Formula; Space group; Case; Method; Remark; Result
monoclinic Cu2InSeS2; Cc, monoclinic; (010)-oriented surface, film 17.4 angstroms in thickness; DFT (LDA); -; density of states within about 0.2 eV of the Fermi level 0.555 states/eV per atom
hexagonal YbAuIn; P-62m, hexagonal; (10-10)-oriented surface, film 6.7 angstroms in thickness; DFT-HSE06; doubtful; density of states within about 0.2 eV of the Fermi level 0.480 states/eV per atom
hexagonal MgTi2C; P63/mmc, hexagonal; -; vdW-DF3-opt2; -; density of states within about 0.2 eV of the Fermi level 0.776 states/eV per atom
cubic CaPdBi; F-43m, cubic; (110)-oriented surface, film 4.7 angstroms in thickness; DFT-r2SCAN; -; density of states within about 0.2 eV of the Fermi level 0.698 states/eV per atom
CrZn4; I4/m; (110) surface, 12.6 Å film; r2SCAN+rVV10; -; "density of states within about 0.2 eV of the Fermi level 0.296 states/eV per atom; spin polarisation near the Fermi level -14.26 %; largest spin moment on one atom 3.681 μB"
tetragonal Ti5Zn2Al; I4/mmm, tetragonal; (100)-oriented surface, film 5.9 angstroms in thickness; r2SCAN+D3(BJ); -; density of states within about 0.2 eV of the Fermi level 1.318 states/eV per atom
B2 ScZn; Pm-3m, cubic; (110)-oriented surface, film 7.0 angstroms in thickness; r2SCAN+D3(BJ)-ATM; -; density of states within about 0.2 eV of the Fermi level 0.924 states/eV per atom
hexagonal IrNi5; P-62m, hexagonal; (10-10)-oriented surface, film 11.3 angstroms in thickness; DFT-PBEsol; -; "density of states within about 0.2 eV of the Fermi level 1.666 states/eV per atom; spin polarisation near the Fermi level -47.66 %; largest spin moment on one atom 0.774 μB"